We ran PBEsol ΔSCF on r2SCAN+rVV10 geometries on a C atom (in C5HF6O2; bonded to H and 2 C) of reacted hexafluoroacetylacetone (enol) (split into C5HF6O2 (on Mo) and H (on O)) on p(2×1)-O/Mo(110) (0.5 ML, threefold hollow) (coverage = 0.89/nm2) (remark: not checked against measurements; other products may be lower) and found that its core-level C 1s binding-energy shift (relative to C bonded to H and 2 C in gaseous Hhfac, after adding the adsorbate-free surface's work function) is -2.41 eV. When vacancy-mediated Cu diffusion on the Ti sublattice in α-titanium (path: the lowest for long-range travel within one plane) is calculated with RPBE (remark: a rival form or path lies close; the same calculation in PBEsol missed its lab check), the lowest eigenvalue of the saddle-point elastic dipole tensor relative to the orientation-averaged ground state (positive for lattice expansion) is -0.7 eV, the intermediate principal value of the saddle-point elastic dipole tensor relative to the orientation-averaged ground state (positive = expansive) is -0.3 eV and the ΔP_max, largest principal elastic dipole of the transition state after subtracting the orientation-averaged ground-state dipole (positive for dilatation of the crystal) is 6.1 eV. When the recoil ejection of H from the surface of amorphous SiO2 slab bearing 1.4 free OH groups per square nanometer (T = 0 K, cell area A = 1.45 nm², E_recoil = 7.391 eV, outward and ⊥ surface, outermost H bound to 1 surface O, single trajectory) is calculated with r2SCAN molecular dynamics (remark: a learned potential made the glass), the restoring force F acting on the recoiling H atom at 1.45 fs is 3.31 eV/Å, the restoring force F acting on the recoiling H atom at 3.06 fs is 5.24 eV/Å, the restoring force F acting on the recoiling H atom at 5.01 fs is 4.61 eV/Å, the restoring force F acting on the recoiling H atom at 8.22 fs is 1.54 eV/Å and the restoring force F acting on the recoiling H atom at 13.77 fs is 0.17 eV/Å. We ran HSE06 on r2SCAN geometries on an O atom (bonded to 2 In and 2 Ga; 3.70 Å from the defect) at interstitial H (charge +1; as a hydroxyl; nearest metals Ga at 2.4 Å, In at 2.7 Å, Ga at 2.8 Å, Ga at 3.0 Å and In at 3.2 Å) in amorphous In-Ga-O with In:Ga = 2:1 (remark: such values missed their lab check; a learned potential made the glass) and found that its C_Q(¹⁷O) is -2.05 MHz. When the gas-phase reaction AsF3 + NH3 → AsF2(NH2) + HF is calculated with ωB97M(2)//PBE0-D3(BJ) (remark: not checked against measurements), the ΔrH(298 K) is 44.4 kJ/mol. We ran r2SCAN-D4//ωB97X-D3(BJ) on the FeO + Br⁺ + 2e⁻ channel in the electron ionization of gas-phase FeOBr (remark: not checked against measurements) and found that its thermodynamic threshold (T = 0 K) is 15.29 eV. We ran PBEsol (partly with r2SCAN force constants) + T-matrix and Boltzmann transport on a Si-for-Be substitution (SiBe) in wurtzite beryllium monoxide in P6_3mc, hexagonal (defect charge +2, conc. 1E20 cm-3, w/o free-carrier scattering, directional avg.) (remark: the same calculation in r2SCAN missed its lab check on dopants that give free carriers; the force constants are rough) and found that its κL (300 K, defect mass perturbation only) is 242 W/m·K. When CHCHCHCHCH adsorbed on Co/Si-terminated CoSi(100) is calculated with optB88-vdW//rev-vdW-DF2 (remark: the same calculation in rev-vdW-DF2 missed its lab check), the formation energy (reference species: CH4(g), H2(g)) is 5.03 eV. We ran LAK on r2SCAN geometries on an O atom (bonded to 2 In and 1 Ga at 1.81 to 2.18 Å) in amorphous In-Ga-O with In:Ga = 3:1 (defect-free quenched configuration #1) (remark: such values missed their lab check; a learned potential made the glass; the sign means little, as η is near 1) and found that its C_Q(¹⁷O) is -4.24 MHz. We ran HSE06 on r2SCAN geometries on an O atom (bonded to 4 Ga; to 3 Ga without the defect; 3.49 Å from the defect) at an O vacancy holding one H (charge -1; as H on metal; the missing O was bonded to 3 Ga; nearest metals Ga at 1.3 Å, Ga at 1.6 Å, Ga at 2.6 Å, Ga at 3.5 Å and Ga at 3.5 Å) in Ga2O3 in the amorphous state (remark: such values missed their lab check; a learned potential made the glass; metals trap two of the electrons, and in HSE06 such forms are almost never as stable as charge +1) and found that its C_Q(¹⁷O) is 2.69 MHz. When a surface W atom (bonded to 10 W, and to Mo of the adsorbate; level with the adsorbate-free surface's top heavy atom; one of 2 alike) beside reacted MoOCl4 (split into Cl2Mo (on W), O (on W) and 2 × Cl (on W)) on bare W(110) (coverage 0.88 per nm²) is calculated with PBEsol ΔSCF on r2SCAN+rVV10 geometries (remark: its lab check passed, but had no case like this; other products may be lower), the W 4f7/2 core-level binding energy relative to EF (calibrated against one experimental peak) is 30.92 eV and the W 4f7/2 core-level shift with respect to the substrate line is -0.47 eV. When the In vacancy (VIn) in InGaZnO4 (indium gallium zinc oxide) in P2/m, monoclinic (Ga and Zn ordered in rows, charge -1, spin 1, on the In site with 6 O at a mean 2.19 Å, about C2h symmetry, nucleus: O with 1 Zn at 2.02 Å and 2 In at 2.23 Å, with the most spin, mean of 2 alike) is calculated with r2SCAN on HSE06 geometries (remark: this charge is never the stable one; in a test radical the isotropic part was over 25% off the all-electron value), the ¹⁷O isotropic hyperfine coupling constant is -47.2 MHz and the ¹⁷O dipolar hyperfine coupling T (A∥ = a_iso + 2T) is -58.8 MHz. When a Zn atom (bonded to 4 O; 3.37 Å from the defect) at an O vacancy (charge 0; the missing O was bonded to 1 Ga and 2 Zn; nearest metals Ga at 1.5 Å, Zn at 1.7 Å, Zn at 1.7 Å, Zn at 3.4 Å and Zn at 3.4 Å) in amorphous In-Ga-Zn oxide (In:Ga:Zn = 1:1:4) is calculated with HSE06 on r2SCAN geometries (remark: such values missed their lab check; a learned potential made the glass), the C_Q(⁶⁷Zn) is -19.7 MHz. When a Si-for-O substitution (SiO) in monoclinic hafnium(IV) oxide (Wyckoff 4e, neighbour shell 3 × Hf + 1 × O, d_avg = 2.19 Å) is calculated with hybrid DFT (HSE06) (remark: an unsure finite-size correction; the host's gap may be too narrow), the (+4/+6) thermodynamic transition level above the valence band edge is 2.64 eV and the (+4/+6) thermodynamic transition level below the conduction band edge is 3.04 eV. When adsorbed SO2 on clean CoSi2(111) with a Si–Co–Si triple layer as the outermost layer (not dissociated, surface concentration 0.91E14 cm-2) is calculated with r2SCAN+rVV10, the deformation energy of the substrate is 0.20 eV, the energy cost of distorting the adsorbate from its free geometry to its adsorbed geometry is 1.70 eV, the interaction term of the adsorption energy, with adsorbate and surface in their deformed geometries is -4.48 eV, the non-local van der Waals contribution to the adsorption energy is -0.28 eV, the change in zero-point energy upon adsorption is 0.03 eV and the highest normal-mode wavenumber of the adsorbate in the harmonic approximation is 744 cm^-1. When RuO4 adsorbed on a full inhibitor layer of HCOOH (bound by HCOOH → CHO2* + ½ H2; 7.6 per nm²), less one molecule per cell, on clean (0001) surface of ruthenium (simulation cell cross-section 1.57 nm²) is calculated with transition-state theory on r2SCAN+rVV10 (remark: not checked against measurements; the inhibitors move aside, over an unknown barrier; with estimated vibrations), the Arrhenius activation energy of molecular desorption at 250 °C is 2.59 eV, the log10 of the frequency factor for molecular desorption in s⁻¹ at 250 °C is 17.7, the log10(k_des/s⁻¹) for molecular desorption at 150 °C is -13.2, the log10(k_des/s⁻¹) for molecular desorption at 250 °C is -7.2 and the log10(k_des/s⁻¹) for molecular desorption at 350 °C is -3.2. When the gas-phase reaction MnCp(CO)2(thf) → MnCp(CO)(thf) + CO (thf: tetrahydrofuran) is calculated with PBE0-D3(BJ) (remark: this method missed its lab check; a ground state's spin is unsure), the BDE at 298 K is 133.9 kJ/mol and the ΔS_rxn at 298 K and 1 bar is 217 J/(mol K). When the reaction Ta-O + HF → Ta-F + H-O of one molecule with one Ta-O bond in Ta2O5 in the amorphous state (minimum over the sampled bonds of this type) is calculated with rev-vdW-DF2 on r2SCAN+rVV10 geometries (remark: barely checked against measurements; a learned potential made the glass; probably about 0.2 eV too low, to judge by coupled cluster on molecules; the search is unsure in glasses with a metal; the molecule may have easier ways to react; the attacked bond doesn't fully break), the transition state energy ETS (referenced to the free gas and pristine glass) is -0.24 eV. When intact adsorbed SiH3(NiPr2) on clean (0001)-oriented α-Al2O3 surface (coverage = 0.73/nm2) is calculated with r2SCAN on r2SCAN+rVV10 geometries (remark: at best metastable, as a reacted form is lower), the adsorption-induced vacuum level shift ΔE_vac (relative to the surface without adsorbate) is -0.57 eV. When AlN(0001) with NH2 on three of every four top Al atoms and NH3 on the fourth, with adsorbed TaCl5 (not dissociated, surface concentration 1.00E14 cm-2) is calculated with r2SCAN+rVV10 (remark: not checked against measurements; the slab has an unscreened polarization field), the adsorption energy, negative when adsorption is favourable is -0.67 eV. When S substituting for Co at the coincidence interface of Si-terminated CoSi2(111) with β-Si3N4(0001) (ground-state solute site, one solute per 0.49 nm² of interface, lattice-matched at 4:1 surface cells with a 0° twist, Si3N4 strained by -1.2% and -1.2%) is calculated with DFT (r2SCAN) (remark: an idealized interface, with no sites tried inside the Si3N4), the r_min(S–Si) measured from the solute is 2.38 Å, the r_min(S–N) measured from the solute is 3.15 Å, the q_Bader of the S solute is -1.29 e and the Voronoi cell volume of the S solute is 15.7 Å^3. When an N dangling bond (backed by two Si and one Al) near the interface of Si3N4 on the polar faces of Al0.25Ga0.75N (1.2 Å into the amorphous Si3N4 from interface 1, the metal face, (0001), of Al0.25Ga0.75N against Si3N4, total charge +1, reaction: N-H + H on an anion → bare N + H2) is calculated with HISS (remark: one path at one site in one model; an end point may not be fully relaxed; more than one step, with one saddle converged; a lower spin state wasn't relaxed; not checked against measurements), the Ea,fwd is 5.55 eV. We ran ωB97M-V//ωB97X-D3(BJ) on the gas-phase dissociative ionization e⁻ + Ir(CO)(CNMe) → Ir(CO) + CNMe⁺ + 2 e⁻ (CNMe: methyl isocyanide) (remark: not checked against measurements) and found that its thermodynamic threshold (T = 0 K) is 13.70 eV. We ran PBEsol on r2SCAN geometries on one Na interstitial in carbon-doped oxide (SiCOH) with a methyl-to-Si ratio of 1/3 (Fermi level at the middle of the band gap) (remark: not checked against measurements; the glass is a bond-switching model) and found that its most stable charge state is 1 e. When (Be, Sn)-codoped w-GaN with Be on 8.33% and Sn on 8.33% of cation sites (fully relaxed, single Ga40Be4Sn4N48 SQS) is calculated with DFT (r2SCAN) (remark: not checked against measurements), the lattice parameter a is 3.184 Å and the lattice constant c is 5.178 Å. When gaseous WFCl5 (name: pentachlorofluorotungsten) is calculated with r2SCAN-D4//ωB97X-D3(BJ) (remark: not checked against measurements), the IP_vert is 10.65 eV, the adiabatic ionization energy is 10.18 eV, the vertical first electron affinity is 3.54 eV, the electron affinity E(optimized neutral) − E(optimized anion) is 3.80 eV and the anion VDE is 3.89 eV. When gaseous ZrOCl⁺ (singlet, cation of: chlorooxozirconium) is calculated with ωB97X-D3(BJ), the zero point energy (ZPE) is 0.109 eV. We ran transition-state theory with Eckart tunneling on ωB97M-V//ωB97X-D3(BJ) on the gas-phase ligand exchange BCl3 + Al(N(CH3)2)3 → BCl2N(CH3)2 + Al(N(CH3)2)2Cl (remark: not checked against measurements; in ωB97M-V at 300 °C it's limited by collisions, so only an upper bound; overstated, as the saddle lies below the reactants; the pair may be trapped as a complex) and found that its base-10 logarithm of the high-pressure-limit probability of reaction per collision at 100 °C is 0.0, its base-10 logarithm of the high-pressure-limit probability of reaction per collision at 200 °C is 0.0, its base-10 logarithm of the high-pressure-limit probability of reaction per collision at 300 °C is 0.0 and its base-10 logarithm of the high-pressure-limit probability of reaction per collision at 400 °C is 0.0. We ran rev-vdW-DF2 on the reaction CH3CH2OH* → CH3CH2O* + H* on Ir(111) precovered with 11.6 F per nm² (1.03 nm² cell) (remark: this method missed its lab check on clean surfaces' barriers) and found that its Ea from the adsorbed reactant is 1.56 eV, its reverse activation energy relative to the separately adsorbed products is 0.85 eV and its change in transition-state energy from the clean surface, with both energies relative to the gas is -0.52 eV. When an O atom (bonded to 1 In, 1 Ga and 1 Zn; 3.08 Å from the defect) at an O vacancy holding one H (charge +1; as H on metal; the missing O was bonded to 1 In and 2 Ga; nearest metals Ga at 1.9 Å, Ga at 1.9 Å, In at 2.7 Å, Zn at 3.4 Å and In at 3.5 Å) in a-In–Ga–Zn–O with cation ratio In:Ga:Zn = 1:3:2 is calculated with DFT (r2SCAN) (remark: such values missed their lab check; a learned potential made the glass), the C_Q(¹⁷O) is 4.52 MHz and the quadrupolar asymmetry parameter ηQ is 0.69. We ran HSE06 on r2SCAN+rVV10 geometries on zincblende ZnO with 33.3% Ca cation substitution (fully relaxed, single Zn32Ca16O48 SQS) (remark: this method missed its lab check) and found that its calculated VBM–CBM gap (counting any defect levels) is 3.29 eV. When Au on Si's site next to interstitial H in diamond cubic Si in Fd-3m (net spin 1 μB at charge +1 and 2 μB at charge 0) is calculated with HISS (remark: the spin is unsure; such values missed their lab check), the PL FWHM (0 K, electron capture, initial charge +1) is 0.12 eV and the luminescence band width at 0 K for capture of a hole by the defect with charge 0 is 0.11 eV.